First-principles data

Within optB88-vdW//rev-vdW-DF2, N2O* → N2* + O* on Ni(111) (remark: the same calculation in rev-vdW-DF2 missed its lab check) is found to have a forward activation barrier from the adsorbed reactant of 0.08 eV and an ETS − E(gas-phase reactant) of -0.53 eV.
Within r²SCAN, the complex formed by a N-on-C substitution and O in an interstitial position in 4H-SiC in P6_3mc, hexagonal (4H polytype, charge -1, Cs symmetry, atom: the defect's N, with 4 Si as neighbours) (remark: further local modes may be missing) is found to have an on-site force constant along the stiffest axis (all other atoms fixed) of 31.1 eV/Å², an on-site IFC (intermediate axis, other atoms fixed) of 24.0 eV/Å² and an on-site force constant along the softest direction (all other atoms fixed) of 9.96 eV/Å².
Within PBEsol ΔSCF on r2SCAN+rVV10 geometries, an Al atom (in C4H10AlO; bonded to O and C, and to 2 O of the surface) of reacted AlMe2(OiPr) (split into C4H10AlO (on Mo and O) and CH3 (on Mo)) on Mo(110), with half a layer of O in threefold hollows (2×1) (coverage 0.89 per nm²) (remark: not checked against measurements; other products may be lower) is found to have a core-level Al 2p3/2 binding-energy shift (relative to Al bonded to O and 2 C in gaseous AlMe2(OiPr), after adding the adsorbate-free surface's work function) of -0.25 eV.
Within DD-r2SCAN, a Co-on-La substitution in hexagonal La2O3 (lowest formation energy configuration for each q) (remark: not checked against measurements) is found to have a relaxation volume (charge state -1, electron reservoir at the VBM) of -2.5 Å^3 and a relaxation volume in charge state -1 with the Fermi level at the conduction band minimum of -3.0 Å^3.
Dicarbonyl(cyclopentadienyl)(ethyl)ruthenium adsorbed on OH-terminated amorphous SiO2 (4.1 OH nm⁻²) (1.45 nm² surface unit cell, gas-phase pressure of 10 Pa) was studied in transition-state theory on HSE06-D3(BJ)//r2SCAN+rVV10 (remark: not checked against measurements; one patch of a glass that a learned potential made; the slab has a lower form), where its base-10 logarithm of the equilibrium fractional coverage of the intact adsorbate at 250 °C, without reactions equals -5.0.
Mg/Si co-doped zinc-blende AlN (8.33% Mg and 8.33% Si, as fractions of cation sites) (fully relaxed Al40Mg4Si4N48 supercell, one special quasi-random structure) was studied in r2SCAN+rVV10, where its effective coordination of Al atoms equals 4.0, its mean bond distance of Al to its bonded neighbours equals 1.889 Å, its effective coordination of Si atoms equals 3.9, its mean bond distance of Si to its bonded neighbours equals 1.773 Å, its effective coordination of Mg atoms equals 4.0 and its mean bond distance of Mg to its bonded neighbours equals 2.026 Å.
Within optB88-vdW//rev-vdW-DF2, the reaction iPr-dad* → 2 CH3CH(CH3)NCH* on Al/Ni-terminated NiAl(110) (iPr-dad: 1,4-diisopropyl-1,4-diazabutadiene) (remark: not checked against measurements) is found to have a reaction energy relative to isolated adsorbed species, without coadsorbate interactions of 0.16 eV.
the gas-phase reaction WOF4 + NH3 → WOF3(NH2) + HF was studied in ωB97M(2)//PBE0-D3(BJ) (remark: not checked against measurements), where its enthalpy of reaction at 298 K equals 53.9 kJ mol⁻¹.
A Gd-on-Si substitution in ordered Ge0.25Si0.75 in P-4m2, tetragonal (ordered alloy, 2g site coordinated by 2 Si and 2 Ge, mean distance 2.38 Å) was studied in HSE, where its r_min(Gd–Ge), charge state q = +1 equals 2.71 Å, its Gd dopant offset from the lattice site at q = +1 equals 0.96 Å, its r_min(Gd–Ge), charge state q = 0 equals 2.71 Å, its Gd dopant offset from the lattice site at q = 0 equals 0.86 Å, its r_min(Gd–Si), charge state q = -1 equals 2.80 Å and its Gd dopant offset from the lattice site at q = -1 equals 0.97 Å.
The reaction H* + H* → H2(g) (recombinative desorption) at neighbouring atoms of two dimers in one row (Ge-H and Si-H) on Ge(001) 2×1 surface without co-adsorbates (lateral cell area of 2.56 nm²) was studied in r2SCAN+rVV10 (remark: not checked against measurements), where its ΔE to the non-interacting products (reaction energy) equals 1.38 eV and its reaction energy, final state = products on the surface before desorption equals 1.44 eV.
the second transition state in the aqueous cleavage of the Ge-H bond of GeF3-H by F⁻ (3 further explicit waters, etchant at 1 mol/L, associative path; at this point: Ge-F forms, Ge-H breaks and 3 H transfers) was studied in B3LYP-D4/C-PCM, where its internuclear distance of the scissile Ge–H bond to the leaving group equals 1.773 Å, its imaginary frequency magnitude equals 552 cm⁻¹, its forming Ge–F bond distance equals 1.860 Å and its angle between the forming bond and the leaving-group bond equals 86 °.
Within HSE06 (partly with r2SCAN force constants) + T-matrix and Boltzmann transport, a S-on-N substitution in w-AlN (charge state +1, free-carrier scattering neglected, defect concentration 1 × 10²⁰ cm⁻³, directionally averaged) (remark: the same calculation in r2SCAN missed its lab check on dopants that give free carriers; the defect's scattering is probably a little low) is found to have a κ_lat at 300 K with the defect modeled as a pure force-constant perturbation of 222 W/m-K.
An In atom (bonded to 4 O and 1 H; to 5 O without the defect; 1.87 Å from the defect) at an O vacancy holding one H (charge +1; as H on metal; the missing O was bonded to 2 In and 2 Zn; nearest metals Zn at 1.8 Å, In at 2.2 Å, In at 2.4 Å, Zn at 2.6 Å and Zn at 3.0 Å) in amorphous In-Zn-O with In:Zn = 1:3 was studied in HSE06 on r2SCAN geometries (remark: such values missed their lab check, which had only other elements; a learned potential made the glass), where its nuclear quadrupole interaction constant C_Q(¹¹⁵In) equals 302 MHz.
gaseous IrF3⁺ (doublet, cation of: iridium trifluoride) was studied in ωB97X-D3(BJ) (remark: a ground state's spin is unsure), where its harmonic frequency ω_1 (of 6 modes, lowest first) equals 168 cm⁻¹, its harmonic frequency ω_2 (of 6 modes, lowest first) equals 186 cm⁻¹, its harmonic frequency ω_3 (of 6 modes, lowest first) equals 187 cm⁻¹, its harmonic frequency ω_4 (of 6 modes, lowest first) equals 796 cm⁻¹, its harmonic frequency ω_5 (of 6 modes, lowest first) equals 796 cm⁻¹ and its harmonic frequency ω_6 (of 6 modes, lowest first) equals 797 cm⁻¹.
Within r2SCAN ΔSCF on r2SCAN+rVV10 geometries, a surface Co atom (bonded to 7 Si, and to C of the adsorbate; 0.3 Å below the adsorbate-free surface's top heavy atom) beside reacted Co(CO)3(NO) (split into C2CoNO3 (on Co and Si) and CO (on Co)) on bare CoSi2(111), ending in a Si-Co-Si trilayer (coverage 0.91 per nm²) (remark: its lab check passed, but had no case like this; other products may be lower) is found to have a ΔEB(Co 2p3/2) relative to the substrate line of 0.54 eV, a Co 2p3/2 core-level shift excluding final-state screening, relative to the same line of the substrate of 0.62 eV and a final-state component of the Co 2p3/2 CLS (referenced to the substrate line) of -0.08 eV.
A Zn atom (bonded to 4 O; 2.56 Å from the defect) at an O vacancy holding two H (charge 0; as two H on metals; the missing O was bonded to 3 In and 1 Zn; nearest metals In at 1.8 Å, Zn at 2.0 Å, In at 2.2 Å, In at 2.6 Å and Ga at 3.5 Å) in amorphous InGaZnO4 was studied in r²SCAN (remark: not checked against measurements; a learned potential made the glass; includes a lasting rearrangement of the glass; with the core hole its sign may differ), where its Zn 1s BE shift (initial state only) vs. mean Zn BE of the defect-free film equals 0.48 eV and its initial-state Zn 1s core-level binding energy shift relative to the same atom in the defect-free structure equals 0.14 eV.